First-principles data

Crystal; Symmetry; Functional; Result
Ni2Ru(CN)6; P-31m; r2SCAN; "maximum atomic magnetic moment μ_max 1.61 μB; saturation magnetisation μ_0M_s 0.00 T; min(E_non-FM) − E_FM -6 meV per magnetic atom"
monoclinic Gd3 Mg5 Tl4; P2/m; r2SCAN; formation energy -0.27 eV/atom